WC gives rhombohedral HfMgO$_{3}$ [R3c] an average volume per atom of 11 Å^3/atom.
MACE-MPA-0 (machine-learned potential) predicts that monoclinic ThLi$_{2}$Rb$_{2}$O$_{4}$ [C2/m] (remark: without LO-TO splitting) has a top zone-centre optical mode of 538 cm^-1.
SG4 predicts that tetragonal AuPt [P4/nmm] has an average volume per atom of 16 Å^3/atom.
LAK gives hexagonal TaBe$_{2}$ [P6/mmm] (constrained to the Be$_{2}$Zr lattice) a theoretical band-gap energy of 0.0 eV.